First-principles data

Sc2WO6 in No. 19 | DFT (r2SCAN) | formation energy from the elements: -3.20 eV per atom
Y2Se3 in No. 206 | hybrid DFT (HSE06) | calculated minimum direct energy gap: 2.66 eV | calculated band gap with SOC: 2.55 eV
BaC2 in No. 152 | DFT (r2SCAN) | G-modulus: 7 GPa | modulus of elasticity in tension: 21 GPa
Ti2Ru4SnGe in No. 141 | r2SCAN+rVV10 | D_calc: 9.96 g/cm^3 | signed distance to the hull of all other phases (positive above): 12 meV/atom | E_coh: 6.23 eV per atom
Dy3ThV4O12 in No. 11 | DFT (r2SCAN) | D_calc: 8.05 g/cm^3 | signed distance to the hull of all other phases (positive above): 26 meV/atom | D(EF): 0.13 per eV per atom
PdIrO4 in No. 10 | DFT (r2SCAN) | D_calc: 9.39 g/cm^3 | signed distance to the hull of all other phases (positive above): -20 meV/atom | E_coh: 4.48 eV per atom | D(EF): 0.12 per eV per atom
BaLaSbS2 in No. 129, (0 0 1) surface plane | r2SCAN+rVV10 | E_surf: 0.35 J/m^2
CuInS2 in No. 21, (1 0 1) surface plane | DFT (r2SCAN) | molecular H2 adsorption energy (DFT, r2SCAN): -0.06 eV
LaAlN2 in No. 152, (10-10) surface plane | DFT (r2SCAN) | E_surf: 1.84 J/m^2
Sr5Ti4O11(O2)2 in No. 12 | r2SCAN+U | net magnetic moment μ: 0.00 μB/atom
Sr6HfZr2Ge2SiO18 in No. 147 | DFT (r2SCAN) | average volume per atom: 12.1 Å³ per atom
Rh in No. 38 | DFT-PBEsol | net magnetic moment μ: 0.00 μB/atom